DFT results

CsKTi2O12I2 (space group C2) by PBEsol → atomic volume 17 Å³ per atom